formula & space group & case & functional & remark & result \\
\hline
monoclinic Al₂S₃ & #12 & (100) facet, 7.4 Å film & G0W0+BSE & - & binding energy of the first direct exciton 0.803 eV; energy of the lowest optically active exciton 3.315 eV \\
tetragonal Sc₂Mn₂CSi₂ & #139 & (100) facet, 3.8 Å film & r²SCAN & - & average nearest-neighbor distance ⟨dNN⟩ 2.242 Å; film thickness (nucleus to nucleus) 2.455 Å; shortest interatomic distance d_min 1.934 Å \\
Zr2InN & P63/mmc & - & HISS & - & average DOS within approximately ±0.4 eV of the Fermi level 0.314 states/eV per atom \\
Sc6ZnSb2 & P-62m & neutral Sb vacancy, 27-atom cell & HSE06 & - & average DOS within approximately ±0.4 eV of the Fermi level 0.817 states/eV per atom \\
monoclinic Co₂Ni₂CuRu₂ & #6 & - & HSE06 & doubtful: it includes the strain energy of another functional's geometry & excess enthalpy over a mechanical mixture of R3m Co₂Ni₂Cu₃ and R3m Co₂Ni₂Ru₃ 32.09 meV per atom \\
monoclinic TiHf₂NbC₄ & #10 & - & HSE12s & - & average DOS within approximately ±0.4 eV of the Fermi level 0.183 states/eV per atom \\
FeCo₅Al₄ & - & (110)-oriented film, about 8 Å thick, with Zn for the outermost Al & PBEsol & doubtful & DOS spin polarization near EF -23.31 % \\
tetragonal PtAg₈ & #139 & - & PBEsol & - & average DOS within approximately ±0.4 eV of the Fermi level 0.262 states/eV per atom \\
orthorhombic Sr₂Zn₇Al & #21 & Ca(Sr) defect, 1 in 6 & HSE03 & - & average DOS within approximately ±0.4 eV of the Fermi level 0.429 states/eV per atom \\
tetragonal NpPd₂Si₂ & #139 & (100) facet, 4.0 Å film & r²SCAN & not the ground state & work function φ 4.25 eV \\
C15 ScIr₂ & - & V(Sc)⁰ defect, 24-atom cell, Ir-rich & TPSS & doubtful: it includes the strain energy of another functional's geometry & defect formation energy 2.16 eV \\
MgY2F8 & C2/m & (001) surface, 8.6 Å film & r²SCAN & - & EA 0.92 eV \\
orthorhombic ScZrZn₃ & #63 & (010) facet, 12.7 Å film & r²SCAN & - & average nearest-neighbor distance ⟨dNN⟩ 2.631 Å; film thickness (nucleus to nucleus) 10.59 Å; shortest interatomic distance d_min 2.444 Å \\
orthorhombic Sr₂PtPd₃Si₄ & #21 & - & r2SCAN+D3(BJ)+SOC & - & average DOS within approximately ±0.4 eV of the Fermi level 0.450 states/eV per atom \\
CoPtCu2 & I4/mmm & (100) surface, 3.6 Å film & PBEsol & - & magnetic moment 0.62 μ_B/atom \\
cubic TaMo₁₅ & #221 & V(Mo)⁰ defect (site 2 of 4), 32-atom cell, Ta-rich & r2SCAN+SOC & - & defect formation energy 3.30 eV \\
TiPt6Sn & P4/mmm & neutral Pt-on-Sn antisite, 32-atom cell & HSE06 & - & average DOS within approximately ±0.4 eV of the Fermi level 0.429 states/eV per atom \\
trigonal CsCaInBr₆ & #149 & (112̄0) facet, 14.4 Å film & HSE06 & - & calculated E_gap 3.54 eV \\
monoclinic MgMnF₄ & #15 & (110) facet, 9.2 Å film & HSE06 & - & maximum atom-resolved spin moment 4.473 Bohr magnetons \\
tetragonal Ta₂Pd₉Zn & #123 & Pd(Ta)⁰ defect, 24-atom cell, from the pure elements & MACE-MPA-0 (machine-learned potential) & - & defect formation energy 1.31 eV \\
rhombohedral Ga₇P₃As₄ & #160 & - & HSE12s & - & calculated largest energy gap near the Fermi level 1.738 eV; calculated highest occupied to lowest unoccupied eigenvalue gap 1.738 eV \\
hexagonal Ti₃AlC₂ & #194 & Au(Al) defect, 1 in 8 & r²SCAN & - & average DOS within approximately ±0.4 eV of the Fermi level 0.334 states/eV per atom \\
orthorhombic ZnTiO₃ & #36 & (010) facet, 20.5 Å film & PBEsol+U & doubtful: it includes the strain energy of another functional's geometry & surface energy σ 0.47 J/m² \\
monoclinic MgCdZn₂Te₄ & #6 & - & r²SCAN & - & calculated largest energy gap near the Fermi level 1.549 eV; calculated highest occupied to lowest unoccupied eigenvalue gap 1.549 eV \\
tetragonal TaSi₂C₃ & #119 & V(Si)⁰ defect, 30-atom cell, from the pure elements & PET-OMat-S (machine-learned potential) & - & defect formation energy 3.76 eV \\
monoclinic ZrSn₃S₄Se₄ & #8 & Al(Sn) defect (next to 2 S and 4 Se), 1 in 6 & PBEsol & - & ΔE_sub -0.66 eV \\
monoclinic La₃Co₂Ni₄ & #12 & - & HSE06 & doubtful: it includes the strain energy of another functional's geometry & ΔHf 0.01 eV/atom \\
CuGa5Te8 & C2 & Se substituting for Te (site 1 of 4), 1 in 24 & r²SCAN & - & unit-cell edge length a 8.450 Å; b lattice parameter 11.87 Å; lattice parameter c 8.427 Å; mean dopant–neighbour distance over the 3 closest atoms 2.517 Å; change in cell volume per atom -0.874 % \\
tetragonal Ag₆Al & #139 & - & PET-MAD-S 1.6 (machine-learned potential) & - & B0 84 GPa \\
Bi₂Sb₂S₃Te₃ & - & 2D slab & r²SCAN & - & EA 4.58 eV \\
SnSiTe3 & P-31m & - & rVV10 & - & average DOS within approximately ±0.2 eV of the Fermi level 0.453 states/eV per atom \\
rhombohedral Zn₇S₆Se & #160 & V(Zn)⁰ defect (site 2 of 7), 42-atom cell & OFR2 & doubtful: the moment doesn't fit the electron count, so bands are partly filled on this k-mesh & net spin magnetic moment per cell 0.891 Bohr magnetons; maximum atom-resolved spin moment 0.122 Bohr magnetons \\